Simulation summary

r2SCAN+U run on Ba2FeO6Ti (#225) finished: field gradient Vzz (Ti) = 0.67 ×10²¹ V/m², field gradient's asymmetry (Ti) = 0.00, quadrupole coupling size (Ti) = 4.01 MHz, highest NQR line (Ti) = 0.860 MHz, field gradient Vzz (O) = 11.9 ×10²¹ V/m², field gradient's asymmetry (O) = 0.01
r2SCAN run on Eu3GaO6 (#36) finished: other spins edge below the valence band top = 1.01 eV, other spins edge above the conduction band bottom = 3.34 eV